Simulation summary

When AlH2Cp adsorbed on Al/Ir-terminated IrAl(110) is calculated with rev-vdW-DF2 (remark: a bond is so stretched that an adsorbate may be little more than its pieces), the Al-C bond length of the adsorbed species is 2.18 angstrom and the Al-H bond length of the adsorbed species is 1.59 angstrom.
We ran rev-vdW-DF2 on Al(CH3)2Cl adsorbed on Al-terminated γ-TiAl(110) precovered with 8.8 Cl per nm² (1.37 nm² cell) (remark: the surface itself rearranges; the layer rearranges into a lower form than its reference; an adsorbed state may be short-lived; the search may have missed a lower arrangement of the layer; may include a further rebuilding of the surface; the layer is metastable) and found that its Al-C bond length of the adsorbed species is 1.95 angstrom and its Al-Cl bond length of the adsorbed species is 2.14 angstrom.